Simulation summary

transition-state theory on r²SCAN+rVV10 (no better than guessing on published processes) predicts that the initial uptake of MoO2Cl2 after the inhibitor (dimethylamino)trimethylsilane (100 Pa; a full layer wherever it stays) on (100)-oriented Si substrate (2×1, every dimer atom bonded to one Cl) relative to an amorphous HfO2 substrate (6.7 OH/nm²) (P_prec = 10 Pa) (remark: this method missed its lab check on sticking probabilities; first steps on ideal surfaces, not a film's selectivity; one patch of a glass that a learned potential made; the limits are for a further step that takes 1 s or no time; this approach missed its lab check on selectivity) has a lower-limit uptake-rate ratio of chlorine-passivated silicon to HfO2 at 250 °C (log10 scale) of -12.1 and an upper limit of the log10 uptake rate ratio, Cl-terminated Si vs. HfO2, at 250 °C of -5.6.